Simulation summary

formula & space group & system & measured & method & remark & result \\
\hline
orthorhombic Al$_2$GaInNi$_4$ & Pmmm & - & - & r2SCAN meta-GGA & - & near-Fermi-level density of states (DOS, window half-width ≈ 0.2 eV) 0.413 states/eV per atom \\
PtMoTe$_{4}$ & P$\bar{3}$m1 & - & - & rev-vdW-DF2 & - & cell parameter a 3.881 Å; lattice parameter c 11.76 Å; theoretical density 8.673 g/cm^3; average nearest-neighbor distance 2.729 Å \\
MgZnO2 & Cm & -1.2% uniaxial strain along [010] & - & TPSS & doubtful & harmonic average of the effective mass of holes over crystal directions 0.866 m_e \\
ScCu$_{2}$ & I4/mmm & - & - & PBE+rVV10L & - & volume per atom 15.1 A^3/atom \\
Sr$_{3}$HfTiO$_{7}$ & I4mm & - & - & PBE0 & - & calculated min. direct gap 4.395 eV \\
CaGe3Se2S2 & P4/mmm & - & - & PET-MAD-S 1.6 (machine-learned potential) & - & wavenumber of the lowest-lying optical phonon at the Brillouin zone centre (negative if imaginary) -157.2 cm⁻¹ \\
CoNi3Si8 & Cmmm & +4.5% uniaxial strain along [010] & - & PET-MAD-S 1.6 (machine-learned potential) & - & volume per atom 13.0 A^3/atom \\
ZnWO4 & - & sheet & - & GGA-PBE & - & CBM depth below vacuum 4.01 eV \\
WMoO6 & Pmm2 & - & - & GGA-PBE & - & cell parameter a 3.791 Å; cell parameter along the b axis 7.535 Å; lattice parameter c 4.040 Å; theoretical density 5.408 g/cm^3; average nearest-neighbor distance 1.825 Å \\
In$_{2}$GaP$_{3}$ & Cm & biaxially strained by -1.5% in the (001) plane & - & DFT-LDA & - & effective mass of electrons 0.08 m_e \\
B2 RuGa & - & - & - & DFT-LDA & - & near-Fermi-level density of states (DOS, window half-width ≈ 0.2 eV) 0.931 states/eV per atom; mean carrier speed at the Fermi energy 4.701 10⁵ m/s; Drude plasma energy ħω_p averaged over directions 7.385 eV; ⟨ρλ⟩ (orientational average) 5.739 10⁻¹⁶ Ω m² \\
Y2O3 & Pbcn & - & Y2O3 (Ia-3): band gap = 5.6 eV (approximate) & HSE06@PBE & - & calculated min. direct gap 6.205 eV \\